Computed values

Calculations on Ag3ScSb2S6 (space group R-3) with HSEsol yield a calculated band gap Eg of 1.97 eV.
Calculations on elpasolite ScNaCs2F6 (space group Fm-3m) with DD-r2SCANH with spin-orbit coupling yield a lowest direct band-to-band transition energy minus band gap in DD-r2SCANH of 0.00 eV.
Calculations on Co2Ni5SrO14 (space group P-1) with r2SCAN+U yield a magnetization M of 0.00 Bohr magnetons per atom.
With r2SCAN+U, we obtain for Mn5O8 (space group C2/m) an OER overpotential of 0.60 V, a ΔG_O* − ΔG_OH* of 1.83 eV and an OH adsorption free energy of 0.72 eV.
Calculations on the (001) surface of SrPbS2 (space group I41/amd) with r2SCAN+rVV10 yield a surface energy per unit area of 0.46 J/m2.
With HSE06, we obtain for Re3GaN6 (space group P6_322) a calculated band gap Eg of 0.98 eV.
Experiment gives CoSi2 (Fm-3m) a formation enthalpy of -24.6 kcal/mol (298 K). Calculations on CaF2-type CoSi2 with OFR2 yield an enthalpy of formation of -0.47 eV atom⁻¹.
With r2SCAN+rVV10, we obtain for the (110) surface plane of SnNa2GeP2 (space group Pmn2_1) a surface energy per unit area of 0.72 J/m2.
With r2SCAN, we obtain for cubic ZrO a mass per unit volume of 7.44 g/cc, a cohesive energy of 6.69 eV atom⁻¹ and an electronic density of states at the Fermi level N(EF) of 0.445 per eV per atom.
With r2SCAN, we obtain for the (0001) surface of Pt4CdGa4Si3 (space group R3m) a surface energy per unit area of 0.87 J/m2.
With r2SCAN, we obtain for RhRu3LaAs12 (space group R-3) a mass per unit volume of 7.68 g/cc and a cohesive energy of 4.30 eV atom⁻¹.
With r2SCAN+rVV10, we obtain for Ga7Cs3Ge6As4 (space group F-43m) a V/N of 24.1 Å3/atom.
With r2SCAN+rVV10, we obtain for InZn4Rb3F12 (space group Im-3m) a rigidity modulus of 40 GPa and an elastic modulus (E) of 104 GPa.
Calculations on GaScMgO4 (space group P2/m) with HSE06 yield an enthalpy of formation of -2.84 eV atom⁻¹.
With r2SCAN, we obtain for MgB2F8 (space group I4/m) a mass per unit volume of 2.03 g/cc, an energy above the lowest-energy combination of other phases of 10 meV atom⁻¹ and a cohesive energy of 5.20 eV atom⁻¹.
With r2SCAN, we obtain for Sc6BaSe9 (space group P-62m) a bulk elastic modulus of 44 GPa.
With r2SCAN, we obtain for the (102) surface plane of BeCdS2 (space group I-42d) an ionization energy of 6.50 eV.
With DD-r2SCANH with spin-orbit coupling, we obtain for α-MoCs2O4 a calculated band gap Eg of 8.28 eV.
Calculations on the (001) surface plane of AlTi3GeSi4 (space group Cmcm) with r2SCAN yield a surface energy per unit area of 1.71 J/m2.
With PBE0, we obtain for Ga8In3GdF36 (space group P-3m1) a calculated band gap Eg of 7.64 eV.
Calculations on Ga13Cs3As10 (space group R-3) with r2SCAN+rVV10, with faces that a learned potential relaxed and DFT didn't yield a formation energy of a 5 nm nanoparticle from MLIP-relaxed slabs (no DFT relaxation) of -0.284 eV atom⁻¹.
Calculations on KBaO2H (space group Cmcm) with HSE06 yield a calculated band gap Eg of 3.78 eV.
With HSE06, we obtain for Sn2KRbO3 (space group R-3m) an enthalpy of formation of -1.41 eV atom⁻¹.
Calculations on PaAlBr8 (space group Pm) with r2SCAN yield a V/N of 36.6 Å3/atom.